Compound	System	Theory	Remark	¹⁷O NMR quadrupolar coupling parameter C_Q [MHz]
a-InGaZnO4	O atom (bonded to 3 In and 1 Ga; to 2 In and 1 Ga without the defect; 3.66 Å from the defect) at interstitial H (charge -1; as a hydroxyl; nearest metals In at 2.4 Å, Zn at 2.5 Å, Ga at 2.6 Å, Zn at 2.9 Å and In at 3.0 Å)	HSE06 on r2SCAN geometries	such values missed their lab check; a learned potential made the glass; the structure isn't a minimum in HSE06; it may ionize in a larger cell; metals trap two of the electrons, and in HSE06 such forms are almost never as stable as charge +1	2.28